At the r2SCAN meta-GGA level, CaIn2 in #194 shows a formation energy from the elements of -0.59 eV/atom. At the r2SCAN+rVV10 shifted to the HSE06 gap level, C14H13AgF6N5P in #2 shows a photon energy hν at the 1 per micron onset of direct absorption of 3.29 eV, a theoretical blueshift of the absorption onset from the bandgap of 0.17 eV, a photon energy hν at the 10 per micron onset of direct absorption of 3.67 eV, a linear absorption coefficient (direct transitions, 589 nm) of 0.00 per μm and an ideal PCE at 0.5 μm absorber thickness (direct transitions only) of 2.4 %.